Computed values

| Formula | Symmetry | System | Theory | Remark | Result |
|---|---|---|---|---|---|
| an O vacancy with added N near the interface of amorphous Al2O3 on amorphous InGa3Zn2O8 | - | 4.9 Å into the amorphous InGa3Zn2O8 from interface 1 | HSE06 | one site in one model; the glass itself may hold the carrier; this method missed its lab check | (+1/0) charge transition level above the VBM of amorphous InGa3Zn2O8 2.07 eV; (0/-1) charge transition level above the VBM of amorphous InGa3Zn2O8 2.51 eV |
| HF on the (0001) face of α-quartz SiO2 with 9.7 F per nm² | - | coverage 0.70 per nm², intact | CCSD(T)-corrected RPA+rSE//r2SCAN+rVV10 | not checked against measurements | ΔE_ads (negative means binding) -0.24 eV |
| Cl interstitial in amorphous Ga2O3 | - | at a site where it rests at charge -1 as a chloride ion, with Cl bonded to Ga at 2.36 Å, Ga at 2.46 Å, Ga at 2.59 Å, Fermi level at the conduction band minimum, against ½Cl2 | HISS | a learned potential made the glass; not checked against measurements; one site in one model | E_f (q = -1) -1.89 eV |
| TiO2(101) (anatase, clean surface) | - | ordered monolayer of the thiol C11H22S (R-SH → RS* + H*, R = undec-10-enyl, H* on a surface anion), 2.58 molecules per nm², 1 per cell | optB88-vdW on rev-vdW-DF2 geometries | not checked against measurements; protons moved, so the layer isn't quite the equation's product | grafting energy per molecule from the vapour onto the ungrafted surface (favourable when negative) -2.04 eV |
| Ru(OH)* ⟶ RuO* + H* dissociation on the mixed Ru/Si-terminated (110) facet of RuSi (CsCl type) | - | - | optB88-vdW//rev-vdW-DF2 | the same calculation in rev-vdW-DF2 missed its lab check | forward barrier E_a,fwd, referenced to the adsorbed reactant 1.45 eV |
| Ba3Cd2Sb4 | C2/m | r2SCAN structure, axes b < c < a | HSE06 + Boltzmann transport with a constant relaxation time | the same calculation in r2SCAN missed its lab check on Hall coefficients for a constant mean free path; without dispersion, so weakly bound layers or chains may lie too far apart; its Fermi surface is small, so slight doping could change this greatly; this method found a gap on its coarse mesh, which may be false; so anisotropic that a polycrystal's value can lie far from the mean | direction-averaged ordinary low-field Hall coefficient R_H at 295 K (negative for electrons) 259 ×10⁻¹⁰ m³/C |
| orthorhombic Cs2Cu5Se4 | Cmcm, no. 63 | r2SCAN structure, axes a < c < b | r2SCAN | - | Fermi velocity averaged over the Fermi surface 2.79 ×10⁵ m/s |
| hydrogenated a-Si containing 10 atomic percent hydrogen (represented by H12Si108) | - | reaction Si-H + HF → Si-F + H2 of one molecule with one Si-H bond, at one 1.49 Å bond picked for a low transition state, with the attacked Si bonded to H at 1.49, H at 1.49, Si at 2.30 and Si at 2.30 Å, and the leaving H to Si at 1.49 Å, the 1st of 2 such | rev-vdW-DF2 on r2SCAN+rVV10 geometries | the same calculation in r2SCAN+rVV10 missed its lab check on reaction energies; a learned potential made the glass; some cells of the glass have a lower form | reaction energy (relative to the gas-phase molecule and pristine glass, by-product in the gas phase, negative if exothermic) -0.94 eV |
| gaseous Si(nPr)Cl | - | name: chloro(propyl)silicon | ωB97M-V//ωB97X-D3(BJ) | - | Si 3p character of the added electron's orbital in the geometry-optimised anion 88 %; Cl 3p character of the added electron's orbital in the geometry-optimised anion 6 %; √⟨r²⟩ of the excess-electron orbital at the anion's equilibrium structure 2.0 Å |
| Cl at the coincidence interface of Ir(111) with N-terminated wurtzite AlN(000-1) | - | one solute atom per 0.77 nm², matched at 4:3 surface cells, rotated by 30°, AlN strained by 1% and 1% | r2SCAN | not checked against measurements; an idealized interface, with no sites tried inside the AlN | surface segregation energy E_seg^surf relative to substitution in bulk Ir, solute on the Ir fracture surface (negative if bound) -7.06 eV |
| vacant O site near the boundary between non-crystalline SiO2 and non-crystalline InGaZnO4 | - | 5.9 Å into the amorphous SiO2 from interface 2, total charge 0, reaction: Si-Si + HF → Si-F + H-Si | r2SCAN+rVV10 + transition-state theory with a kT/h prefactor | one path at one site in one model; may include a change elsewhere in the stack; not checked against measurements | log10 of the backward rate constant in s⁻¹, including ZPE correction, at 125 °C -12.1; log10 of the backward rate constant in s⁻¹, including ZPE correction, at 400 °C -1.6 |
| amorphous In-Ga-Zn oxide (In:Ga:Zn = 4:1:1) | - | In atom (bonded to 5 O; to 6 O without the defect; 2.36 Å from the defect) at an O vacancy (charge +2; the missing O was bonded to 3 In and 1 Zn; nearest metals In at 2.3 Å, In at 2.4 Å, In at 2.4 Å, Zn at 2.7 Å and Ga at 3.6 Å) | HSE06 on r2SCAN geometries | such values missed their lab check, which had only other elements; a learned potential made the glass; includes a lasting rearrangement of the glass | ¹¹⁵In quadrupolar coupling constant C_Q -298 MHz |
| a free-standing (011) film of 8 cation layers cut from polar orthorhombic (Pca21) HfO2 | - | polar axis c, with 1 × (O replaced by 2 Cl) on each face per 37 Å² cell | r2SCAN+rVV10 | not checked against measurements; it may have no barrier to the lower form; only metastable | (d_1,2 − d_bulk)/d_bulk for cation planes numbered from the +P face -14.3 %; (d_2,3 − d_bulk)/d_bulk for cation planes numbered from the +P face 8.5 %; (d_3,4 − d_bulk)/d_bulk for cation planes numbered from the +P face -1.8 %; (d_4,5 − d_bulk)/d_bulk for cation planes numbered from the +P face 2.9 %; (d_5,6 − d_bulk)/d_bulk for cation planes numbered from the +P face -2.3 %; (d_6,7 − d_bulk)/d_bulk for cation planes numbered from the +P face 13.7 % |
| gaseous SiCl3(SH) | - | name: trichloro(sulfanyl)silane | ωB97M-V//ωB97X-D3(BJ) | not checked against measurements | VIE 10.47 eV; adiabatic ionization energy 10.00 eV; adiabatic electron affinity (EA_a) 0.62 eV; VDE of the anion 2.76 eV |
| amorphous phase of In-Ga-Zn-O with 5:1:3 cation stoichiometry | - | O atom (bonded to 3 In; 1.68 Å from the defect) at interstitial H (charge +1; as a hydroxyl; nearest metals In at 2.5 Å, In at 2.6 Å, In at 2.7 Å, In at 2.7 Å and In at 3.0 Å) | HSE06 on r2SCAN geometries | such values missed their lab check; a learned potential made the glass | ¹⁷O quadrupolar coupling constant C_Q -4.31 MHz |
| splitting of SiH3-Br at the Si-Br bond by F⁻ under aqueous conditions | - | 3 further explicit waters, etchant at 1 mol/L, associative path | r2SCAN-D4/SMD//B3LYP-D4 | this method missed its lab check; no saddle was found, so a constrained structure stands in for it; in ωB97M-V/SMD it lies below a neighboring minimum, so is no barrier from that side | Gibbs energy of activation Δ‡G for TS1 measured from the isolated reactants (formation of the Si-F bond, 25 °C) 27.5 kJ mol⁻¹ |